First-principles data

r2SCAN meta-GGA run on Al2B2P3Sb (R3m) finished: lowest zone-center optical phonon frequency (negative if imaginary) = 82.22 cm^-1